Calculated properties

monoclinic Au3Pt (space group C2/m), (0 1 0) slab, 7.1 Å thick film by DFT (PBEsol) -> surface formation energy 1.49 J/m²
trigonal AlB2GaP4 (space group P3m1), neutral antisite Al on the B sublattice (site 1 of 2), 32-atom supercell, elemental reference states by DFT (PBEsol) -> E_form -0.57 eV
rhombohedral N3VW2 (space group R32), neutral antisite W on the vanadium sublattice, 24-atom supercell, elemental reference states by RPBE (remark: doubtful: it includes the strain energy of another functional's geometry) -> E_form 3.35 eV
hexagonal ReS4V (space group P-6m2), Sb-for-S substitution (next to 3 Re), 6.25% Sb doping by DFT-LDA -> density of states N(E) averaged over approximately E_F ± 0.4 eV 0.575 states/eV per atom
6H-CdI2 (space group P3m1), 2D sheet, N = 2 layers by r2SCAN+D4 -> electron affinity (EA) 3.83 eV
Ge (space group P-3m1), P substituting for Ge, under -2% of biaxial strain in the (0001) plane, 1 in 36 by DFT (PBE) (remark: doubtful) -> substitutional energy 0.31 eV
rhombohedral Hg2SeTe (space group R3m), Ga-for-Hg substitution (next to 3 Se and 1 Te), substituted fraction x = 1/14 by DFT (PBEsol) -> calculated HOMO-LUMO energy gap ΔE_HL 0.000 eV
monoclinic Na6Sn2Zn (space group C2/m), (0 1 0) slab, 10.9 Å thick film by DFT (PBEsol) -> density of states N(E) averaged over approximately E_F ± 0.2 eV 0.191 states/eV per atom